Computed values

Ti$_{3}$PtO [I4/mcm, tetragonal] by SevenNet-l3i5 (machine-learned potential) -> formation energy -1.45 eV atom⁻¹
La$_{6}$CoZn$_{2}$ [P$\bar{6}$2m, hexagonal], Cu$_{\mathrm{Zn}}$, substitution level 1/6 by HSE06 -> DOS near E$_{F}$ (about ±0.4 eV) 0.965 states/eV per atom